Computed values

| compound | space group | method | result |
|---|---|---|---|
| Y6CP2Se3 | C2/m, no. 12 | r²SCAN | Y 4d partial density of states at the Fermi level per eV per Y atom 0.51; C 2p partial density of states at the Fermi level per eV per C atom 0.072; P 3p partial density of states at the Fermi level per eV per P atom 0.069; Se 4p partial density of states at the Fermi level per eV per Se atom 0.069 |
| AgHf(BO3)2 | C2/c, no. 15 | r²SCAN | E_hull 95 meV atom⁻¹; cohesive energy 6.24 eV atom⁻¹; ρ 6.12 g cm⁻³; SOC-corrected formation energy -2.377 eV atom⁻¹ |
| SrCaAu6 | Pm-3, no. 200 | r²SCAN | ΔE_f -0.53 eV atom⁻¹ |
| LaRhTeO6 | P-31c | r²SCAN | hydrostatic pressure coefficient of the energy gap 21.1 meV/GPa; calculated ∂E_g/∂(ln V) -3.06 eV; calculated V(∂E_g^dir/∂V) -2.99 eV; bulk modulus 145 GPa |
| PbS2 | Pnnm | r²SCAN+rVV10 | Pb 6s orbital occupancy per atom 1.9; band center ε_6s − E_VBM of occupied Pb states -7.83 eV; Pb 6p orbital occupancy per atom 1.5; S 3p orbital occupancy per atom 4.4; band center ε_3p − E_VBM of occupied S states -3.83 eV |
| RbCr2Cl6 | P-31m, no. 162 | r²SCAN+U+rVV10 | total magnetic moment per atom 0.78 Bohr magnetons per atom |
| SrCaLa2In4 | R-3m | r²SCAN | shear modulus μ 22.2 GPa; Young's modulus (Y) 56.7 GPa; Poisson's coefficient ν 0.28; ρ 5.80 g cm⁻³; bulk modulus 42.7 GPa; universal elastic anisotropy index 2.4 |
| GaAlSb2 | P-4m2 | r²SCAN+rVV10 | density of states effective mass for electrons 0.23 m0; effective density of states at the conduction band edge at 300 K 2.8e+18 cm⁻³; energy offset of the second conduction band from the first 0.89 eV; m_h* 0.33 m0; hole density-of-states effective mass 1.0 m0; effective density of states in the valence band at 300 K 2.6e+19 cm⁻³ |